According to DFT (r2SCAN), GaBeCdCuTe₄ [I-4] has a crystallographic density D_x of 5.72 g/cm³, an E_compound − E_competing phases of 20 meV atom⁻¹ and a cohesive energy per atom of 3.00 eV/atom.